PW91 predicts that P replacing Ge in GeSi3 in P3m1 (biaxial ε_∥ = -1.5% on (0001), doping level 1/9) (remark: doubtful: it includes the strain energy of another functional's geometry) has a substitution energy of 0.18 eV.
GGA-PBEsol predicts that In replacing Sn in chalcopyrite-type SnZnSb2 (1 out of 8) has a calculated energy gap between occupied and unoccupied states of 0.000 eV.
r²SCAN predicts that the (100) NbTiO4 surface in P-42_1m (film 7.2 angstroms in thickness) has a work function Φ of 4.51 eV.
GGA-PBE gives a neutral vacant Y site (site 2 of 3) in LuY3La2O9 in Cm (30-atom supercell) a M_tot per cell of 3.001 μ_B and a max. atomic spin moment m_s of 0.506 μ_B.
revPBE+D3(BJ) predicts that Sn3SiC4 in P-43m has a calculated maximum bandgap in the neighbourhood of the Fermi energy of 1.867 eV and a calculated energy gap between occupied and unoccupied states of 1.867 eV.
LDA gives a neutral vacant Mo site (12-fold site) in Mo5As4 in I4/m (supercell size: 27 atoms, chemical potential limit: Mo-rich) (remark: doubtful: it includes the strain energy of another functional's geometry) a defect formation energy of 2.64 eV.
PET-OMat-S (machine-learned potential) gives B2NP in P3m1 a cell volume per atom of 8.8 A^3/atom.
r²SCAN gives NiCoGeSi in Pmc2_1 a DOS within ~0.2 eV of E_F of 0.318 states/eV per atom.